Computed values

La<sub>6</sub>As<sub>5</sub>Te (C2/m) by r2SCAN+rVV10 => ε<sub>2</sub>^inter(3 eV) 8.2, ε<sub>2</sub>^inter(5 eV) 8.2
palladium telluride (PdTe<sub>2</sub>) (Cmce) by r2SCAN+rVV10 => ε<sub>2</sub>^inter(0.5 eV) 69, ε<sub>2</sub>^inter(0.75 eV) 49, ε<sub>2</sub>^inter(1 eV) 38, ε<sub>2</sub>^inter(1.25 eV) 34, ε<sub>2</sub>^inter(1.5 eV) 33, ε<sub>2</sub>^inter(2 eV) 23